Simulation summary

Task: estimate the r2SCAN+rVV10 result for a film of Pt(100) [Fm-3m] on SrZnF4(001) [I41/a].
Answer: shortest distance across 2.37 Å and interface dipole 0.817 eV

Task: estimate the r2SCAN+rVV10 with HSE06 band edges result for C2/m Lu2Si2O7(010) on R-3m RbHoSe2(0001) (remark: 4f levels left out).
Answer: valence offset (film less substrate) -2.41 eV and conduction offset (film less substrate) 1.75 eV

Q: What does r2SCAN+rVV10 give for a film of AlGaAs2(112) [P-4m2] [zincblende (110)] on Rb2S(110) [Fm-3m]?
A: The work of separation is 0.808 J/m², the shortest distance across is 2.27 Å and the interface dipole is 3.22 eV.

Task: estimate the r2SCAN+rVV10 with HSE06 band edges result for KCl(110) [Fm-3m]/MgGeAs2(100) [I-42d], fit 3.
Answer: valence offset (film less substrate) -3.60 eV and conduction offset (film less substrate) 1.48 eV

Q: What does r2SCAN+rVV10 give for a film of Ni(100) [Fm-3m] on TiSi(210) [Pnma], fit 2?
A: The work of separation is 4.50 J/m², the shortest distance across is 2.18 Å and the contact potential is 0.568 eV.

Task: estimate the r2SCAN+rVV10 result for a film of Ag(111) [Fm-3m] on AlTi4N3(0001) [P63/mmc].
Answer: work of separation 3.65 J/m², shortest distance across 2.87 Å and contact potential -0.498 eV

Q: What does r2SCAN+rVV10 give for PtTeSe on SnSe2?
A: The binding energy is 14.0 meV/Å², the spacing is 3.39 Å and the interface dipole is 0.0876 eV.

Q: What does r2SCAN+rVV10 with HSE06 band edges give for F-43m ZnSe(100) on P63/mmc MoSe2(0001), fit 2?
A: The valence offset (film less substrate) is -0.0248 eV and the conduction offset (film less substrate) is 0.916 eV.

Task: estimate the r2SCAN+rVV10 result for a film of Ca4Sb2O(001) [I4/mmm] on BaTiO3(100) [P4mm].
Answer: work of separation 0.956 J/m², shortest distance across 2.37 Å and interface dipole -0.0470 eV

Q: What does r2SCAN+rVV10 give for a film of Sn(100) [I41/amd] on Zr2InN(0001) [P63/mmc], fit 2?
A: The work of separation is 3.56 J/m², the shortest distance across is 3.04 Å and the contact potential is -0.353 eV.

Q: What does r2SCAN+rVV10 give for a film of TaRu(110) [P4/mmm] on Cu(111) [Fm-3m]?
A: The work of separation is 4.05 J/m², the shortest distance across is 2.53 Å and the contact potential is -0.228 eV.

Task: estimate the r2SCAN+rVV10 result for a film of V2B3(010) [Cmcm] on Ba3TiS5(001) [I4/mcm].
Answer: shortest distance across 2.41 Å and interface dipole 0.492 eV

Task: estimate the r2SCAN+rVV10 result for a film of Fe3Al2Si4(010) [Cmcm] on CuAl2(211) [I4/mcm].
Answer: work of separation 2.86 J/m², shortest distance across 2.39 Å and contact potential -0.263 eV

Task: estimate the r2SCAN+rVV10 with HSE06 band edges result for Co2Si(001) [Pnma] deposited on RbSmO2(0001) [R-3m] (remark: this method failed a lab check: a barrier's change between two metals on one substrate; 4f levels left out).
Answer: electron barrier 4.21 eV and hole barrier 0.673 eV

Task: estimate the r2SCAN+rVV10 result for a film of Nb5Te4(110) [I4/m] on Cu(100) [Fm-3m], fit 2.
Answer: work of separation 1.47 J/m², shortest distance across 2.48 Å and contact potential -0.396 eV

Q: What does r2SCAN+rVV10 give for a film of Na(110) [Im-3m] on TaAs(103) [I41md], fit 2?
A: The work of separation is 1.15 J/m², the shortest distance across is 2.88 Å and the contact potential is -1.94 eV.